First-principles data

## YScCTe (space group P6$_3$mc)
DFT (r2SCAN) results
formation energy: -1.1 eV per atom

## Ta2S5 (space group C2/c)
DFT (r2SCAN) results
formation energy: -0.9 eV per atom

## Sn$_3$Se$_2$S$_4$ (space group P$\bar{1}$)
SCAN results
remark: doubtful: it includes the strain energy of another functional's geometry
formation energy: -0.4 eV per atom

## Sr$_2$Ag$_4$Te$_3$S (space group Amm2)
PET-MAD-S 1.6+D3(BJ) (machine-learned potential) results
formation energy: -0.8 eV per atom

## V$_4$WSn (space group Cmmm)
PET-MAD-S 1.6 (machine-learned potential) results
formation energy: 0.1 eV per atom

## ordered Ba$_{0.25}$Sr$_{0.75}$O$_2$ (space group Fmmm)
DFT (r2SCAN) results
formation energy: -2.1 eV per atom

## V$_4$Al$_5$ (space group I4/mmm)
hybrid DFT (HSE06) results
remark: doubtful: it includes the strain energy of another functional's geometry
formation energy: -0.2 eV per atom

## Pd$_3$NiSb$_8$ (space group R$\bar{3}$)
DFT (LDA) results
remark: doubtful: it includes the strain energy of another functional's geometry
formation energy: -0.3 eV per atom

## V$_3$SeS$_3$ (space group Cm)
MACE-MPA-0 (machine-learned potential) results
formation energy: -0.9 eV per atom

## W3PN2 (space group R32)
PET-MAD-S 1.6 (machine-learned potential) results
formation energy: 0.0 eV per atom

## Ba$_2$IrAuGe (space group P4/nmm)
DFT (r2SCAN) results
remark: doubtful: it includes the strain energy of another functional's geometry
formation energy: -0.7 eV per atom

## Fe$_4$PtPd$_2$Ni$_3$ (space group P4mm)
DFT-PBEsol results
formation energy: 0.0 eV per atom

## CuInAl (space group Ima2)
PET-OMat-S (machine-learned potential) results
formation energy: 0.0 eV per atom

## Sn3GeS6SeTe (space group Cm)
DFT-PBEsol results
formation energy: -0.3 eV per atom

## Sc$_4$Ir$_3$Ag (space group R$\bar{3}$m)
vdW-DF3-opt2 results
remark: doubtful: it includes the strain energy of another functional's geometry
formation energy: -0.9 eV per atom

## K2RuOsO2Cl8 (space group P-1)
rev-vdW-DF2 results
remark: doubtful: it relaxed to a cell whose proportions differ from the given one's by over 8%
formation energy: -1.2 eV per atom

## Sr$_6$Te$_2$SeI$_6$ (space group C2/m)
MACE-MPA-0+D3(BJ) (machine-learned potential) results
formation energy: -2.0 eV per atom

## Sc$_3$GeTe$_2$ (space group C2/c)
SOGGA results
remark: doubtful: it includes the strain energy of another functional's geometry
formation energy: -1.1 eV per atom

## La$_3$Al$_4$ (space group Immm)
PET-MAD-S 1.6 (machine-learned potential) results
remark: doubtful: it relaxed to a cell whose proportions differ from the given one's by over 8%
formation energy: -0.5 eV per atom

## SrCa4O5 (space group C2/m)
r2SCAN+D3(BJ)-ATM results
formation energy: -3.2 eV per atom

## ScTi$_2$N$_2$ (space group Immm)
DFT-PBEsol results
formation energy: -1.7 eV per atom

## Pd4Cu5 (space group I4/mmm)
DFT-PBEsol results
formation energy: -0.1 eV per atom

## Ag$_3$Al (space group C2/m)
hybrid DFT (HSE06) results
remark: doubtful: it includes the strain energy of another functional's geometry
formation energy: 0.0 eV per atom

## TaRh$_2$ (space group I4$_1$/amd)
DFT (r2SCAN) results
formation energy: -0.6 eV per atom